Simulation summary

| crystal | system | functional | remark | net Mo growth per cycle (100 °C) [atoms/nm²] | net Mo growth per cycle (200 °C) [atoms/nm²] | net Mo growth per cycle (300 °C) [atoms/nm²] | net Mo growth per cycle (400 °C) [atoms/nm²] |
|---|---|---|---|---|---|---|---|
| thermal Mo ALD on Mo(110) (Mo(acac)3 + CH3CH2OH) | doses: 10 Pa for 2 s then 100 Pa for 10 s, with 5 s purges, acac: acetylacetonate | a mean-field microkinetic model on r2SCAN+rVV10//rev-vdW-DF2 (worse than guessing on published processes) | this model missed its lab check; the precursor already loosens a ligand as it lands; the model has no sink for the precursor's carbon, so any that stays limits growth; no growth of Mo, with solid C favoured; that may be false, as this functional puts deposition too far uphill | 0.00 | 0.00 | 0.00 | 0.00 |